Calculated properties

| formula | system | functional | remark | Ec (intrinsic, max. path slope, forward) [MV/cm] | intrinsic Ec from the steepest slope of the path (backward) [MV/cm] |
|---|---|---|---|---|---|
| Pca2₁ HfO2 with 6.25% Gd on cation sites, compensated by vacancies on 1.56% of O sites | Hf30Gd2O63 SQS (one configuration), (001) film strained biaxially by +1%, collective polarization reversal with role reversal of polar and spacer layers | r2SCAN+rVV10 | this method missed its lab check; real films switch at far lower fields | 15.6 | 16.2 |
| Hf0.5Zr0.5O2 in the polar orthorhombic Pca2_1 structure with Se substituted on 1.56% of the anion sites | unstressed, one Hf16Zr16O63Se SQS, uniform polarization inversion, SA-type oxygen displacement across the cation planes, Pbcm structure on the path | DFT (r2SCAN) | the same calculation in r2SCAN+rVV10 missed its lab check; real films switch at far lower fields | 14.1 | 14.7 |
| Be-doped wurtzite ZnO with Be on 8.33% of cation sites | Zn44Be4O48 SQS (one configuration), (0001) film strained biaxially by -1%, homogeneous +P to -P or reverse switching through the layered hexagonal structure | DFT (r2SCAN) | the same calculation in r2SCAN+rVV10 missed its lab check; real films switch at far lower fields | 34.4 | 35.0 |
| ZrO2:(La,Ta) in the polar Pca2₁ phase, on 6.25% and 6.25% of cation sites respectively | (001) thin film, in-plane biaxial strain 0%, one Zr28La2Ta2O64 quasirandom supercell, homogeneous ferroelectric switching with the path passing through the tetragonal polymorph | DFT-PBEsol | the same calculation in r2SCAN+rVV10 missed its lab check; real films switch at far lower fields | 8.9 | 7.3 |
| wurtzite GaN with 16.7% Zn and 16.7% Zr on the cation sublattice | Ga32Zn8Zr8N48 SQS (one configuration), (0001) film strained biaxially by 0%, homogeneous +P to -P or reverse switching through the layered hexagonal structure | DFT (LDA) | the same calculation in r2SCAN+rVV10 missed its lab check; real films switch at far lower fields | 30.7 | 30.6 |
| Pca2₁ Hf0.5Zr0.5O2 with 6.25% Lu on cation sites, compensated by vacancies on 1.56% of O sites | Hf15Zr15Lu2O63 SQS (one configuration), (111) film strained biaxially by -2%, collective polarization reversal with role reversal of polar and spacer layers | DFT (r2SCAN) | the same calculation in r2SCAN+rVV10 missed its lab check; real films switch at far lower fields | 8.8 | 7.5 |
| wurtzite GaN with 25% Be and 25% Ge on the cation sublattice | stress-free, single Ga24Be12Ge12N48 special quasirandom structure, collective polarization reversal through the hexagonal-BN-like intermediate | r2SCAN+rVV10 | this method missed its lab check; real films switch at far lower fields | 38.8 | 39.5 |
| Pca2₁ Hf0.5Zr0.5O2 with 3.12% Zn on cation sites, compensated by vacancies on 1.56% of O sites | Zr16Hf15ZnO63 SQS (one configuration), (111) film strained biaxially by +2%, collective polarization reversal with role reversal of polar and spacer layers | r2SCAN+rVV10 | this method missed its lab check; another path to the same state is lower; real films switch at far lower fields | 13.1 | 11.6 |
| ZrO2:(Ca,W) in the polar Pca2₁ phase, on 6.25% and 6.25% of cation sites respectively | unstressed, a single quasi-random Zr28Ca2W2O64 supercell, uniform P reversal in which polar and spacer layers trade places | r2SCAN+rVV10 | this method missed its lab check; real films switch at far lower fields | 6.0 | 8.9 |
| Hf0.5Zr0.5O2:(Al,Ta) in the polar Pca2₁ phase, on 6.25% and 6.25% of cation sites respectively | uniform cation-plane-crossing switching path through Pbcm (oxygen crosses), (001) film, ε_biax = 0%, one quasirandom Hf14Zr14Al2Ta2O64 cell | DFT (LDA) | the same calculation in r2SCAN+rVV10 missed its lab check; real films switch at far lower fields | 15.3 | 15.8 |
| wurtzite ZnO with 8.33% Li and 8.33% Y on the cation sublattice | stress-free, single Zn40Li4Y4O48 special quasirandom structure, collective polarization reversal through the hexagonal-BN-like intermediate | r2SCAN+rVV10 | this method missed its lab check; real films switch at far lower fields | 10.1 | 11.0 |
| wurtzite AlN with Hf on 2.08% of the cation sites and C on 2.08% of the anion sites | stress-free, single Al47HfCN47 special quasirandom structure, collective polarization reversal through the hexagonal-BN-like intermediate | DFT (LDA) | the same calculation in r2SCAN+rVV10 missed its lab check; real films switch at far lower fields | 26.6 | 25.9 |
| Pca2₁ HfO2 with 6.25% La on cation sites, compensated by vacancies on 1.56% of O sites | (111) thin film, in-plane biaxial strain -1%, one Hf30La2O63 quasirandom supercell, homogeneous ferroelectric switching with the path passing through the tetragonal polymorph | r2SCAN+rVV10 | this method missed its lab check; the tetragonal structure is distorted; real films switch at far lower fields | 11.4 | 10.6 |
| polar orthorhombic (Pca21) HfO2 with Sr on 6.25% of the cation sites and compensating vacancies on 3.12% of the O sites, with the dopants filling adjacent cation planes in turn, normal to the polar phase's c axis | stress-free, Hf30Sr2O62 cell, uniform polarization reversal with oxygen crossing the cation planes, through Pbcm | DFT-PBEsol | the same calculation in r2SCAN+rVV10 missed its lab check; real films switch at far lower fields | 21.1 | 20.1 |
| Pca2₁ ZrO2 with 12.5% Al on cation sites, compensated by vacancies on 3.12% of O sites | uniform cation-plane-crossing switching path through Pbcm (oxygen crosses), (111) film, ε_biax = +2%, one quasirandom Zr28Al4O62 cell | r2SCAN+rVV10 | this method missed its lab check; the polar phase is strongly distorted; real films switch at far lower fields | 17.2 | 12.2 |
| Hf0.5Zr0.5O2:(Sr,W) in the polar Pca2₁ phase, on 3.12% and 3.12% of cation sites respectively | unstressed, one Hf15Zr15SrWO64 SQS, uniform polarization inversion, SA-type oxygen displacement across the cation planes, Pbcm structure on the path | DFT-PBEsol | the same calculation in r2SCAN+rVV10 missed its lab check; real films switch at far lower fields | 16.5 | 18.3 |
| wurtzite AlN with 8.33% B and 8.33% Y on the cation sublattice | stress-free, single Al40B4Y4N48 special quasirandom structure, collective polarization reversal through the hexagonal-BN-like intermediate | DFT (LDA) | the same calculation in r2SCAN+rVV10 missed its lab check; real films switch at far lower fields | 27.3 | 29.6 |
| o-ZrO2 (Pca2₁, polar) | film orientation (101), biaxial strain +3%, switching mode uniform, path via Pbcm with O through the cation planes | DFT (r2SCAN) | the same calculation in r2SCAN+rVV10 missed its lab check; real films switch at far lower fields | 17.1 | 17.1 |
| HfO2:(Y,Ta) in the polar Pca2₁ phase, on 6.25% and 6.25% of cation sites respectively | Hf28Y2Ta2O64 SQS (one configuration), (001) film strained biaxially by 0%, collective polarization reversal with role reversal of polar and spacer layers | r2SCAN+rVV10 | this method missed its lab check; real films switch at far lower fields | 15.7 | 15.4 |
| polar orthorhombic (Pca21) HfO2 with La on 6.25% of the cation sites and Nb on 6.25% of the cation sites | (001) film at -2% biaxial strain, one quasi-random Hf28La2Nb2O64 cell, uniform polarization reversal with the polar and spacer layers swapping roles | r2SCAN+rVV10 | this method missed its lab check; real films switch at far lower fields | 14.4 | 15.2 |
| polar orthorhombic (Pca21) Hf0.25Zr0.75O2 with Y on 12.5% of the cation sites and compensating vacancies on 3.12% of the O sites | stress-free, one quasi-random Zr21Hf7Y4O62 cell, uniform polarization reversal with the polar and spacer layers swapping roles | DFT (r2SCAN) | the same calculation in r2SCAN+rVV10 missed its lab check; a more distorted form of the stress-free polar phase is lower; real films switch at far lower fields | 6.3 | 4.3 |
| polar orthorhombic (Pca21) ZrO2 with Be on 3.12% of the cation sites and compensating vacancies on 1.56% of the O sites | (001) film at -2% biaxial strain, one quasi-random Zr31BeO63 cell, uniform polarization reversal with the polar and spacer layers swapping roles | DFT (r2SCAN) | the same calculation in r2SCAN+rVV10 missed its lab check; real films switch at far lower fields | 7.1 | 8.1 |
| polar orthorhombic Hf0.5Zr0.5O2 (space group Pca2_1) with 6.25% of the cations replaced by Sc and 3.12% of the anions replaced by Cl | unstressed, a single quasi-random Hf15Zr15Sc2O62Cl2 supercell, uniform P reversal in which polar and spacer layers trade places | DFT (r2SCAN) | the same calculation in r2SCAN+rVV10 missed its lab check; real films switch at far lower fields | 11.2 | 8.6 |
| polar orthorhombic (Pca21) ZrO2 with In on 6.25% of the cation sites and compensating vacancies on 1.56% of the O sites | (001) film at 0% biaxial strain, one quasi-random Zr30In2O63 cell, uniform polarization reversal with oxygen crossing the cation planes, through Pbcm | DFT (r2SCAN) | the same calculation in r2SCAN+rVV10 missed its lab check; real films switch at far lower fields | 17.2 | 15.1 |